First-principles data

MgZnO2 (Pna21), at 600 K by r2SCAN meta-GGA => lattice thermal conductivity within one 100 nm grain (a) 6.3 W/(m K), lattice thermal conductivity within one 100 nm grain (b) 6.2 W/(m K), lattice thermal conductivity within one 100 nm grain (c) 8.1 W/(m K)
InSiO3 (P-31m), at 300 K by r2SCAN meta-GGA => lattice thermal conductivity within one 100 nm grain (a) 11 W/(m K), lattice thermal conductivity within one 100 nm grain (b) 11 W/(m K), lattice thermal conductivity within one 100 nm grain (c) 4.5 W/(m K)
Cu3In3O8 (P21/c), at 300 K by r2SCAN meta-GGA => lattice thermal conductivity within one 100 nm grain (a) 5.4 W/(m K), lattice thermal conductivity within one 100 nm grain (b) 4.2 W/(m K), lattice thermal conductivity within one 100 nm grain (c) 4.4 W/(m K)
delafossite LuAgO2, at 300 K by r2SCAN meta-GGA => lattice thermal conductivity within one 100 nm grain (a) 7.1 W/(m K), lattice thermal conductivity within one 100 nm grain (b) 7.1 W/(m K), lattice thermal conductivity within one 100 nm grain (c) 8.2 W/(m K)
Bi2NiO6 (Pnnm), at 300 K by r²SCAN+U => lattice thermal conductivity within one 100 nm grain (a) 4.9 W/(m K), lattice thermal conductivity within one 100 nm grain (b) 10 W/(m K), lattice thermal conductivity within one 100 nm grain (c) 5.3 W/(m K)
Zn2NiSeO6 (C2/c), at 600 K by r²SCAN+U => lattice thermal conductivity within one 100 nm grain (a) 2.6 W/(m K), lattice thermal conductivity within one 100 nm grain (b) 3.6 W/(m K), lattice thermal conductivity within one 100 nm grain (c) 4.3 W/(m K)
BiAl2SbO8 (Cmmm), at 300 K by r2SCAN meta-GGA => lattice thermal conductivity within one 100 nm grain (a) 14 W/(m K), lattice thermal conductivity within one 100 nm grain (b) 10 W/(m K), lattice thermal conductivity within one 100 nm grain (c) 16 W/(m K)
Cu2Cr3HfSe8 (R-3m), at 300 K by r2SCAN meta-GGA (remark: metallic, and in good metals electrons carry most of the heat; the lattice part leaves out scattering by electrons, so may be too high) => lattice thermal conductivity within one 100 nm grain (a) 2.7 W/(m K), lattice thermal conductivity within one 100 nm grain (b) 2.7 W/(m K), lattice thermal conductivity within one 100 nm grain (c) 2.1 W/(m K)
defect chalcopyrite CdAl2Te4, at 300 K by r²SCAN+rVV10 => lattice thermal conductivity within one 100 nm grain (a) 1.9 W/(m K), lattice thermal conductivity within one 100 nm grain (b) 1.9 W/(m K), lattice thermal conductivity within one 100 nm grain (c) 2.0 W/(m K)
La2MgSnO6 (P2_1/c), at 300 K by r2SCAN meta-GGA => lattice thermal conductivity within one 100 nm grain (a) 3.0 W/(m K), lattice thermal conductivity within one 100 nm grain (b) 2.6 W/(m K), lattice thermal conductivity within one 100 nm grain (c) 2.9 W/(m K)
Zn2GaV3O8 (R-3), at 600 K by r²SCAN+U => lattice thermal conductivity within one 100 nm grain (a) 5.9 W/(m K), lattice thermal conductivity within one 100 nm grain (b) 5.9 W/(m K), lattice thermal conductivity within one 100 nm grain (c) 6.2 W/(m K)
Cs2MoSe4 (Pnma), at 300 K by r²SCAN+rVV10 => lattice thermal conductivity within one 100 nm grain (a) 0.25 W/(m K), lattice thermal conductivity within one 100 nm grain (b) 0.43 W/(m K), lattice thermal conductivity within one 100 nm grain (c) 0.25 W/(m K)
CuNiF4 (P21/c), at 300 K by r²SCAN+U => lattice thermal conductivity within one 100 nm grain (a) 6.2 W/(m K), lattice thermal conductivity within one 100 nm grain (b) 4.5 W/(m K), lattice thermal conductivity within one 100 nm grain (c) 4.2 W/(m K)
KCdZn2(BO3)2F (P-31c), at 300 K by r2SCAN meta-GGA => lattice thermal conductivity within one 100 nm grain (a) 1.5 W/(m K), lattice thermal conductivity within one 100 nm grain (b) 1.5 W/(m K), lattice thermal conductivity within one 100 nm grain (c) 1.3 W/(m K)
Cd3BeO4 (Pmn21), at 300 K by r2SCAN meta-GGA => lattice thermal conductivity within one 100 nm grain (a) 3.2 W/(m K), lattice thermal conductivity within one 100 nm grain (b) 2.5 W/(m K), lattice thermal conductivity within one 100 nm grain (c) 4.1 W/(m K)
AgZn2GaTe4 (I-42m), at 300 K by r²SCAN+rVV10 => lattice thermal conductivity within one 100 nm grain (a) 2.3 W/(m K), lattice thermal conductivity within one 100 nm grain (b) 2.3 W/(m K), lattice thermal conductivity within one 100 nm grain (c) 1.9 W/(m K)
CaFeP2O7 (P-1), at 300 K by r²SCAN+U => lattice thermal conductivity within one 100 nm grain (a) 1.9 W/(m K), lattice thermal conductivity within one 100 nm grain (b) 1.4 W/(m K), lattice thermal conductivity within one 100 nm grain (c) 1.3 W/(m K)
KCrO2 (potassium chromite) (R-3m), at 600 K by r²SCAN+U => lattice thermal conductivity within one 100 nm grain (a) 10 W/(m K), lattice thermal conductivity within one 100 nm grain (b) 10 W/(m K), lattice thermal conductivity within one 100 nm grain (c) 4.4 W/(m K)
Li6CuB4O10 (P-1), at 300 K by r2SCAN meta-GGA => lattice thermal conductivity within one 100 nm grain (a) 3.2 W/(m K), lattice thermal conductivity within one 100 nm grain (b) 2.9 W/(m K), lattice thermal conductivity within one 100 nm grain (c) 3.0 W/(m K)
LuTa3O9 (Pnma), at 600 K by r2SCAN meta-GGA => lattice thermal conductivity within one 100 nm grain (a) 2.1 W/(m K), lattice thermal conductivity within one 100 nm grain (b) 3.0 W/(m K), lattice thermal conductivity within one 100 nm grain (c) 1.8 W/(m K)
Ba4ZrSe6 (R-3c), at 300 K by r²SCAN+rVV10 => lattice thermal conductivity within one 100 nm grain (a) 0.88 W/(m K), lattice thermal conductivity within one 100 nm grain (b) 0.88 W/(m K), lattice thermal conductivity within one 100 nm grain (c) 1.2 W/(m K)
NiPdS4 (C2/c), at 300 K by r²SCAN+rVV10 => lattice thermal conductivity within one 100 nm grain (a) 5.4 W/(m K), lattice thermal conductivity within one 100 nm grain (b) 0.68 W/(m K), lattice thermal conductivity within one 100 nm grain (c) 4.9 W/(m K)
NiCr2O4 (nickel(II) chromite) (Ima2), at 600 K by r²SCAN+U => lattice thermal conductivity within one 100 nm grain (a) 5.5 W/(m K), lattice thermal conductivity within one 100 nm grain (b) 4.7 W/(m K), lattice thermal conductivity within one 100 nm grain (c) 6.1 W/(m K)
CdBeS2 (I-42d), at 300 K by r2SCAN meta-GGA => lattice thermal conductivity within one 100 nm grain (a) 3.7 W/(m K), lattice thermal conductivity within one 100 nm grain (b) 3.7 W/(m K), lattice thermal conductivity within one 100 nm grain (c) 2.9 W/(m K)